Calculated properties

1. monoclinic CaClInO2(100) surface in C2/m, No. 12, 21.6 Å film: HISS calculated minimum direct band gap 4.096 eV